First-principles data

amorphous Hf2Si2O5N2, reaction Si-O + HBr → Si-Br + H-O of one molecule with one Si-O bond, at one 1.61 Å bond picked for a low transition state, with the attacked Si bonded to 3 O and 1 N, and the leaving O to 2 Si at an angle of 176° to the bond
functional: transition-state theory on r2SCAN+rVV10
remark: not checked against measurements; a learned potential made the glass; other bonds change too; the search is unsure in glasses with a metal; the attacked bond doesn't fully break; no tunnelling or back reaction
log₁₀ of the pseudo-first-order rate constant per bond in s⁻¹, in equilibrium with gas at 1 bar and 400 °C: -3.6
log₁₀ of the pseudo-first-order rate constant per bond in s⁻¹, in equilibrium with gas at 1 bar and 900 °C: 0.3